Calculated properties

4H SiC (11-20) on a cubic In2O3 (100) substrate | r2SCAN+rVV10 with HSE06 band edges | VBM of SiC relative to In2O3: 2.09 eV | CBM of SiC relative to In2O3: 2.63 eV
R-3m NaRhO2(10-14) on F-43m ZrCoBi(100) | r2SCAN+rVV10 with HSE06 band edges | VBM of NaRhO2 relative to ZrCoBi: -0.43 eV | CBM of NaRhO2 relative to ZrCoBi: 1.52 eV
R3m InSe(0001) on P4mm BaTiO3(100) | r2SCAN+rVV10 with HSE06 band edges | VBM of InSe relative to BaTiO3: 1.57 eV | CBM of InSe relative to BaTiO3: -0.60 eV
tetragonal PbTiO3 (210) on a cubic CsF (100) substrate | r2SCAN+rVV10 with HSE06 band edges | VBM of PbTiO3 relative to CsF: 2.19 eV | CBM of PbTiO3 relative to CsF: -2.30 eV